Calculated properties

PBEsol gives hexagonal LaAuSi [P6₃/mmc] an in-plane ρλ product of 28.13 10⁻¹⁶ Ω m², a c-axis resistivity–mean free path product of 78.80 10⁻¹⁶ Ω m², a Hill-averaged Poisson ratio of 0.300, a polycrystalline longitudinal sound velocity of 4.193 km/s, a polycrystalline transverse sound velocity of 2.240 km/s and a θ_D from elastic constants of 263.4 K.
PET-OMat-S (machine-learned potential) gives Ta2MoIr [P4/mmm] a C44 of 82.31 GPa, a Hill-averaged Poisson ratio of 0.358, a polycrystalline longitudinal sound velocity of 4.581 km/s, a polycrystalline transverse sound velocity of 2.153 km/s and a θ_D from elastic constants of 282.6 K.
SG4 gives rhombohedral InGa₄P₅ [R3m] (ε_[0001] = +1%, uniaxial) an energy relative to the unstrained structure of 0.897 meV/atom and a uniaxial stress (+ tensile, − compressive) of 1.470 GPa.
PBEsol gives monoclinic La₄Sc₂O₉ [Cm] a volume of 16 A^3/atom.
PBEsol gives tetragonal CoSn₂ [I4/mcm] (ε_[110] = +1.5%, uniaxial) an electronic DOS in a window of about ±0.2 eV centered on the Fermi energy of 0.486 states/eV per atom, an energy relative to the unstrained structure of 2.286 meV/atom and a uniaxial stress (+ tensile, − compressive) of 2.768 GPa.
r2SCAN predicts that tetragonal Pd₅AgTe [P4/mmm] has a phonon contribution to the basal-plane electrical resistivity at 300 K of 10.84 μΩ cm, a phonon resistivity ρ_ph parallel to c at T = 300 K of 7.686 μΩ cm, an electron-phonon interaction constant lambda of 0.201 and a 300 K electron mean free path of 15.64 nm.
HISS predicts that orthorhombic TiWPtAl₃ [Amm2] has a lowest zone-centre optic mode frequency (negative when imaginary) of 117.7 cm-1.
r2SCAN+D4 gives MgK2ZnH2F4 [I4/mmm] a directionally averaged hole effective mass (harmonic mean) of 2.954 m_e and a maximum zone-centre vibrational frequency of the computational cell of 1763 cm-1.
LDA+U predicts that tetragonal Rb₃VO₄ [I4̄2m] (lattice parameters set to K₃VO₄ values) (remark: without LO-TO splitting) has a maximum zone-center phonon frequency (no LO-TO splitting) of 873 cm-1.
r2SCAN+rVV10 predicts that tetragonal MnZnSe₂ [P4̄m2] (remark: not the ground state) has a magnetization M of 1.2 μ_B/atom.
r2SCAN gives tetragonal FePt₂Hg [P4/mmm] (lattice parameters set to FePt₂Zn values) a lowest zone-centre optic mode frequency (negative when imaginary) of 96.46 cm-1.
HSE06 predicts that tetragonal Ba₂Sc₂P₂C [I4/mmm] has an electronic DOS in a window of about ±0.2 eV centered on the Fermi energy of 0.075 states/eV per atom.
PET-MAD-S 1.6 (machine-learned potential) predicts that rhombohedral In₂Ga₃P₄Sb [R3m] (+1.6% biaxial (0001) strain at constant perpendicular cell length) has an energy relative to the unstrained structure of 5.811 meV/atom and an average in-plane stress (σ_xx + σ_yy)/2 (tensile > 0) of 2.331 GPa.
r2SCAN+D3(BJ)+SOC gives La2RhAuC [P4/mmm] a volume of 22 A^3/atom.
SCAN+rVV10 gives Sr2RuInO6 [Fm-3m] (on the lattice of Sr2RuAlO6) a magnetization M of 0.3 μ_B/atom.
r2SCAN gives trigonal B₂Al₄N₃As₃ [P3m1] a calculated density of 3.931 g/cc, an average nearest-neighbor distance of 1.930 Å, a unit-cell parameter a of 2.958 Å, a unit cell dimension c of 22.09 Å and a mean distance between the B site and its first-shell neighbors of 1.705 Å.